First-principles data

[MS-B86bl] TiV2Si6 in C222, Fe substituting for V, 1 in 8: density of electronic states g(E) within roughly 0.4 eV on either side of the Fermi level = 0.382 states/eV per atom